First-principles data

According to PBE, the (11$\bar{2}$0) surface plane of rhombohedral PbSiC$_{2}$ in No. 160 (6.8 Å thick film) has a surface energy γ of 0.28 J/m^2.

According to PBE, the (100) surface plane of monoclinic Y$_{2}$Sc$_{3}$N$_{5}$ in No. 12 (19.1 Å thick film) has a surface energy γ of 2.84 J/m^2.

According to PBE+D3, the (0001) surface plane of 4H-copper (14.7 Å thick film) (remark: doubtful: it includes the strain energy of another functional's geometry) has a surface energy γ of 2.14 J/m^2. In experiments on Cu (Fm-3m), the mean surface energy is 1.67 J/m² (near melting point).

According to SevenNet-l3i5 (machine-learned potential), the (111) surface plane of fluorite-type cobalt disilicide (6.1 Å thick film) has a surface energy γ of 1.51 J/m^2.

At the PET-OMat-S+D3(BJ) (machine-learned potential) level, the (001) surface of rock-salt RbCl in Fm-3m (16.3 Å film) shows a surface energy γ of 0.19 J/m^2.

At the PBEsol level, the (010) surface plane of monoclinic Si$_{2}$COS in No. 9 (9.3 Å thick film) shows a surface energy γ of 1.13 J/m^2.

At the PBE level, the (100) surface of Ta2AsP in Imm2 (5.1 Å film) shows a surface energy γ of 2.41 J/m^2.

At the RPBE level, the (010) surface of Sn2GeSiO8 in Cmm2 (9.6 Å film) shows a surface energy γ of 0.76 J/m^2.

According to PBEsol+D3(BJ), the (11$\bar{2}$0) surface plane of rhombohedral InGaAsSb in No. 160 (4.4 Å thick film) (remark: doubtful: it includes the strain energy of another functional's geometry) has a surface energy γ of 0.65 J/m^2.

According to PBEsol, the (11-20) surface of Sn2SeTe in R-3m (8.7 Å film) has a surface energy γ of 0.32 J/m^2.

According to PBE, the (010) surface of Ta3CN2 in Amm2 (4.6 Å film) has a surface energy γ of 3.15 J/m^2.

According to MACE-MPA-0 (machine-learned potential), the (010) surface plane of orthorhombic SnHfS$_{3}$ in No. 62 (5.5 Å thick film) has a surface energy γ of 0.51 J/m^2.

At the revPBE level, the (100) surface plane of orthorhombic Pd$_{2}$GeSi in No. 31 (3.5 Å thick film) (remark: doubtful: it includes the strain energy of another functional's geometry) shows a surface energy γ of 1.09 J/m^2.

According to PET-OMat-S (machine-learned potential), the (100) surface of PtNiGe2 in Pmn21 (5.5 Å film) has a surface energy γ of 1.13 J/m^2.

According to MACE-MPA-0 (machine-learned potential), the (001) surface plane of rock-salt aluminum nitride (14.2 Å thick film) has a surface energy γ of 1.27 J/m^2.

According to MACE-MPA-0 (machine-learned potential), the (100) surface plane of monoclinic TaW in No. 12 (11.2 Å thick film) has a surface energy γ of 3.34 J/m^2.

According to MACE-MPA-0 (machine-learned potential), the (100) surface plane of tetragonal LaSi$_{2}$NbO$_{8}$ in No. 119 (3.4 Å thick film) has a surface energy γ of 0.70 J/m^2.

According to EAM (force field), the (110) surface plane of tetragonal Fe$_{2}$CoNi$_{2}$ in No. 139 (5.2 Å thick film) has a surface energy γ of 1.79 J/m^2.

At the PBE level, the (010) surface plane of orthorhombic WSiGe in No. 59 (8.0 Å thick film) (remark: doubtful: it includes the strain energy of another functional's geometry) shows a surface energy γ of 1.83 J/m^2.

According to PET-OMat-S (machine-learned potential), the (11-20) surface of ScInN2 in R-3m (9.9 Å film) has a surface energy γ of 1.86 J/m^2.

According to SevenNet-0 (machine-learned potential), the (11$\bar{2}$0) surface plane of trigonal HfWC in No. 156 (6.2 Å thick film) has a surface energy γ of 2.46 J/m^2.

According to LDA, the (010) surface of Hg3Zn2SeTe4 in Cm (4.5 Å film) (remark: doubtful: it includes the strain energy of another functional's geometry) has a surface energy γ of 0.33 J/m^2.

According to LDA, the (010) surface of InGaAl2Sb4 in Cm (6.6 Å film) (remark: doubtful: it includes the strain energy of another functional's geometry) has a surface energy γ of 0.65 J/m^2.

At the PET-MAD-S 1.6 (machine-learned potential) level, the (0001) surface plane of C40 HfSn$_{2}$ (12.6 Å thick film) shows a surface energy γ of 1.30 J/m^2.